| compound | symmetry | case | method | remark | result |
|---|---|---|---|---|---|
| RbNbOBr4 | #5 | - | r²SCAN+rVV10 | - | E_exfol 13.8 meV/Å^2; exfoliation energy per atom 62 meV per atom; monolayer ionization energy 7.43 eV; electron affinity of an isolated layer 5.29 eV |
| Ba3As2P4O16 | #15 | K substitutional on Ba, Wyckoff site 8f, x = 0.21, y = 0.07, z = 0.77 | DD-RSH-CAM | further charges may be stable | charge-state transition level (0/1-) referenced to the VBM 2.03 eV; charge-state transition level (0/1-) under the CBM 6.36 eV |
| TiGeO4 | #65 | Al substitutional on Ti | r²SCAN with HSE06 band edges | further charges may be stable | emission FWHM at 300 K for electron capture in charge state 0 0.65 eV |
| Sn2O3 | #148 | F substitutional on O | r²SCAN+rVV10 with HSE06 band edges | further charges may be stable | charge-state transition level (1+/1-) referenced to the VBM 1.75 eV; charge-state transition level (1+/1-) under the CBM 1.46 eV |
| Tm3B5O12 | #53 | Ge substitutional on B, 4h site at (0, 0.46, 0.85) | r²SCAN with HSE06 band edges | further charges may be stable; 4f levels left out | charge-state transition level (1+/1-) referenced to the VBM 5.10 eV; charge-state transition level (1+/1-) under the CBM 2.07 eV |
| C12H6KN4O2S | P21/m | (10-1) surface, ending in H over H, C, half a plane of H, C, H, C, CH and N | r²SCAN+rVV10 | - | surface energy 0.1 J m-2 |
| C6H4Ag2N8 | #33 | Si substitutional on N, site at 0.15 0.28 0.47, multiplicity 4, Wyckoff letter a | HSE06 | - | charge-state transition level (1+/0) referenced to the VBM 0.88 eV; charge-state transition level (1+/0) under the CBM 1.97 eV; charge-state transition level (0/1-) referenced to the VBM 2.26 eV; charge-state transition level (0/1-) under the CBM 0.59 eV |
| α-Al2O3 | - | pair made of a N substitutional on O and a Zn substitutional on Al | HSE06 | - | metastable charge-state transition level (2+/1+) referenced to the VBM 1.77 eV; metastable charge-state transition level (2+/1+) under the CBM 6.34 eV; metastable charge-state transition level (1+/0) referenced to the VBM 1.54 eV; metastable charge-state transition level (1+/0) under the CBM 6.56 eV |
| diamond-cubic C | #227 | Mg diffusing interstitially, q=+2 | r²SCAN | - | 3D migration barrier 2.02 eV |
| Ca2HfZrO6 | #14 | Er substitutional on Ca, in the growth limit that most favours this defect | r²SCAN with HSE06 band edges | further charges may be stable | formation energy with the Fermi level at midgap -1.37 eV |
| triclinic CaSi2O5 | - | Si self-interstitial, in the growth limit that most favours this defect | r²SCAN with HSE06 band edges | - | formation energy with the Fermi level at midgap 5.23 eV |
| ZnAlAsSe | #160 | Ni substitutional on Zn | r²SCAN with HSE06 band edges | - | N_unpaired (q = 0) 2; N_unpaired (q = -1) 1 |